{"formula": "Co3RhAs4", "sg": "Pm", "xc": "PBEsol+DMFT", "largest lasting moment of a d shell in the paramagnet [μB]": 0.213, "largest instantaneous moment of a d shell [μB]": 1.394, "mass enhancement of the quasiparticles": 1.333}
{"formula": "ordered RuAl0.75In2.25", "sg": "P1", "xc": "PBEsol+DMFT", "largest lasting moment of a d shell in the paramagnet [μB]": 0.048, "largest instantaneous moment of a d shell [μB]": 1.427, "mass enhancement of the quasiparticles": 1.061}
{"formula": "WMnCrAl", "sg": "F-43m", "xc": "PBEsol+DMFT", "largest lasting moment of a d shell in the paramagnet [μB]": 0.890, "largest instantaneous moment of a d shell [μB]": 2.103, "mass enhancement of the quasiparticles": 1.846}
{"formula": "L12 TiPt3", "sg": "Pm-3m", "xc": "PBEsol+DMFT", "largest lasting moment of a d shell in the paramagnet [μB]": 0.122, "largest instantaneous moment of a d shell [μB]": 1.552, "mass enhancement of the quasiparticles": 1.077}
{"formula": "V2ZnN", "sg": "P63/mmc", "xc": "PBEsol+DMFT", "largest lasting moment of a d shell in the paramagnet [μB]": 0.221, "largest instantaneous moment of a d shell [μB]": 1.865, "mass enhancement of the quasiparticles": 1.335}
{"formula": "Sc3Ru2Ga", "sg": "P4/mmm", "xc": "PBEsol+DMFT", "largest lasting moment of a d shell in the paramagnet [μB]": 0.050, "largest instantaneous moment of a d shell [μB]": 1.436, "mass enhancement of the quasiparticles": 1.050}
{"formula": "Ba2CuO3", "sg": "Immm", "case": "+1% uniaxial strain along [001]", "xc": "PBEsol+DMFT", "largest lasting moment of a d shell in the paramagnet [μB]": 0.053, "largest instantaneous moment of a d shell [μB]": 0.689, "mass enhancement of the quasiparticles": 1.202}
{"formula": "Nb2Rh2BiSb", "sg": "P-4m2", "xc": "PBEsol+DMFT", "largest lasting moment of a d shell in the paramagnet [μB]": 0.672, "largest instantaneous moment of a d shell [μB]": 1.884, "mass enhancement of the quasiparticles": 1.291}
{"formula": "NiAl2S4", "sg": "C2/m", "xc": "PBEsol+DMFT", "largest lasting moment of a d shell in the paramagnet [μB]": 1.788, "largest instantaneous moment of a d shell [μB]": 1.856}
{"formula": "Hf2TiCoV4Ge4", "sg": "Amm2", "xc": "PBEsol+DMFT", "largest lasting moment of a d shell in the paramagnet [μB]": 0.430, "largest instantaneous moment of a d shell [μB]": 1.851, "mass enhancement of the quasiparticles": 1.349}
{"formula": "Ti2BC", "sg": "Amm2", "xc": "PBEsol+DMFT", "largest lasting moment of a d shell in the paramagnet [μB]": 0.069, "largest instantaneous moment of a d shell [μB]": 1.579, "mass enhancement of the quasiparticles": 1.121}
{"formula": "ordered W0.5Mo0.5O2", "sg": "Cmmm", "case": "-2.25% uniaxial strain along [001], other dimensions held", "xc": "PBEsol+DMFT", "largest lasting moment of a d shell in the paramagnet [μB]": 0.163, "largest instantaneous moment of a d shell [μB]": 1.659, "mass enhancement of the quasiparticles": 1.143}
{"formula": "half-Heusler VCoGe", "xc": "PBEsol+DMFT", "largest lasting moment of a d shell in the paramagnet [μB]": 0.007, "largest instantaneous moment of a d shell [μB]": 1.846}
{"formula": "B11 TiAg", "sg": "P4/nmm", "case": "+1.6% uniaxial strain along [110]", "xc": "PBEsol+DMFT", "largest lasting moment of a d shell in the paramagnet [μB]": 0.072, "largest instantaneous moment of a d shell [μB]": 1.673, "mass enhancement of the quasiparticles": 1.129}
{"formula": "MnGa2Al6", "sg": "P-62m", "xc": "PBEsol+DMFT", "largest lasting moment of a d shell in the paramagnet [μB]": 0.212, "largest instantaneous moment of a d shell [μB]": 1.850, "mass enhancement of the quasiparticles": 1.133}
{"formula": "LiRh2In", "sg": "Fm-3m", "xc": "PBEsol+DMFT", "largest lasting moment of a d shell in the paramagnet [μB]": 0.090, "largest instantaneous moment of a d shell [μB]": 1.139, "mass enhancement of the quasiparticles": 1.193}
{"formula": "Cu2CoSiSe4", "sg": "Fmm2", "xc": "PBEsol+DMFT", "largest lasting moment of a d shell in the paramagnet [μB]": 2.787, "largest instantaneous moment of a d shell [μB]": 2.842}
{"formula": "Ti6N", "sg": "P-31m", "xc": "PBEsol+DMFT", "largest lasting moment of a d shell in the paramagnet [μB]": 0.127, "largest instantaneous moment of a d shell [μB]": 1.635, "mass enhancement of the quasiparticles": 1.237}
{"formula": "HfTaNbRu3", "sg": "P4mm", "xc": "PBEsol+DMFT", "largest lasting moment of a d shell in the paramagnet [μB]": 0.172, "largest instantaneous moment of a d shell [μB]": 1.740, "mass enhancement of the quasiparticles": 1.153}
{"formula": "SnTiS2Se2", "sg": "P3m1", "case": "at 4 GPa", "xc": "PBEsol+DMFT", "largest lasting moment of a d shell in the paramagnet [μB]": 0.031, "largest instantaneous moment of a d shell [μB]": 1.448}
{"formula": "Pt4Ni6LiAu", "sg": "I4/mmm", "xc": "PBEsol+DMFT", "largest lasting moment of a d shell in the paramagnet [μB]": 0.342, "largest instantaneous moment of a d shell [μB]": 1.065, "mass enhancement of the quasiparticles": 1.875}
{"formula": "Na2TiCrTe4", "sg": "P2/m", "xc": "PBEsol+DMFT", "largest lasting moment of a d shell in the paramagnet [μB]": 3.694, "largest instantaneous moment of a d shell [μB]": 3.862}
{"formula": "Ti2Ta5Hf", "sg": "I4/mmm", "xc": "PBEsol+DMFT", "largest lasting moment of a d shell in the paramagnet [μB]": 0.258, "largest instantaneous moment of a d shell [μB]": 1.625, "mass enhancement of the quasiparticles": 1.076}
{"formula": "VTeSe", "sg": "P2/m", "xc": "PBEsol+DMFT", "largest lasting moment of a d shell in the paramagnet [μB]": 1.016, "largest instantaneous moment of a d shell [μB]": 2.077, "mass enhancement of the quasiparticles": 1.828}